Compound; Symmetry; System; Functional; Remark; Result
rhombohedral BaTiO₃; #160; Fe at an interstitial site; DD-RSH-CAM; "a lower state may be missing; less sure for a partly filled d or f shell; this method missed its lab check"; "(+3/+4) defect level above the top of the valence band 0.97 eV; (+3/+4) defect level below the bottom of the conduction band 4.22 eV"
N2 O1 Si2; #36; Sc substitutional on Si, lowest-energy configuration for each charge state; HSE; not checked against measurements; "(0/+1) defect level above the top of the valence band 0.08 eV; pressure coefficient of ε(+1/0) − E_V 15 meV/GPa; pressure coefficient of the energy separation from the (+1/0) level up to the CBM 43 meV/GPa"
Al3 In1 P4; #215; vanadium substitutional on Al, alloy with ordered site occupancies; DD-RSH-CAM; "less sure for a partly filled d or f shell; this method missed its lab check"; "(-1/0) defect level above the top of the valence band 1.76 eV; (-1/0) defect level below the bottom of the conduction band 0.79 eV"
alpha-quartz SiO2; P3221; N on O's site next to interstitial F, net spin 1 μB at charge +1 and 0 μB at charge 0; r²SCAN; this method missed its lab check; "(0/+1) defect level above the top of the valence band 0.91 eV; (0/+1) defect level below the bottom of the conduction band 5.70 eV"
Al8 As7 Sb1; #216; Si substitutional on Al, ordered alloy, 16e Wyckoff site, mixed As3Sb1 coordination shell, average bond length 2.49 Å; DD-RSH-CAM + a hydrogenic model with r²SCAN's band mass; this method missed its lab check; "(0/+1) defect level above the top of the valence band 1.75 eV; (0/+1) defect level below the bottom of the conduction band 0.03 eV"
4H-SiC; #186; pair made of an As substitutional on Si and a Be substitutional on Si, lowest-energy configuration for each charge state; DD-r²SCAN; "its two charges lie on unlike sites or axes; not checked against measurements"; "(-1/0) defect level above the top of the valence band 0.96 eV; pressure coefficient of ε(0/-1) − E_V -4 meV/GPa; pressure coefficient of the energy separation from the (0/-1) level up to the CBM 7 meV/GPa"
wurtzite AlN; #186; pair made of a B substitutional on Al and a Ca substitutional on Al, lowest-energy configuration for each charge state; HSE; not checked against measurements; "(-1/0) defect level above the top of the valence band 1.55 eV; pressure coefficient of ε(0/-1) − E_V -12 meV/GPa; pressure coefficient of the energy separation from the (0/-1) level up to the CBM 56 meV/GPa"
zinc-blende GaSb; #216; Sb-on-Ga antisite defect, M_tot = 1 μ_B at q = +1, M_tot = 0 μ_B at q = 0; HSE; -; "(0/+1) defect level above the top of the valence band 0.66 eV; (0/+1) defect level below the bottom of the conduction band 0.10 eV"
Cd1 Mg3 Te4; #215; Ni substitutional on Mg, alloy with ordered site occupancies; HSE; "spin-orbit coupling matters here, and is left out; less sure for a partly filled d or f shell; the host's gap may be too narrow; this method missed its lab check"; "(-1/0) defect level above the top of the valence band 1.68 eV; (-1/0) defect level below the bottom of the conduction band 1.07 eV"
c-Si; -; pair made of substitutional Sb and substitutional Te, lowest-energy configuration for each charge state; HSE; -; "(0/+1) defect level above the top of the valence band 1.05 eV; pressure coefficient of ε(+1/0) − E_V -12 meV/GPa; pressure coefficient of the energy separation from the (+1/0) level up to the CBM -6 meV/GPa"
B1 N1; #216; Ag at an interstitial site; HSE; "a lower state may be missing; not converged with the cell's size; less sure for a partly filled d or f shell; a charge may not be stable; the host's gap may be too narrow; the guest may have taken a host atom's site; this method missed its lab check"; "(-3/-1) defect level above the top of the valence band 5.67 eV; (-3/-1) defect level below the bottom of the conduction band 0.12 eV"
Al7 B1 N8; #8; Pt at an interstitial site, alloy with ordered site occupancies; G0W0 from r²SCAN + r²SCAN relaxation energies; "a lower state may be missing; spin-orbit coupling matters here, and is left out; less sure for a partly filled d or f shell; the host's gap may be too narrow; not converged with the cell's size; not checked against measurements"; "(+1/+2) defect level above the top of the valence band 1.08 eV; (0/+1) defect level above the top of the valence band 1.56 eV; (-2/0) defect level above the top of the valence band 4.93 eV"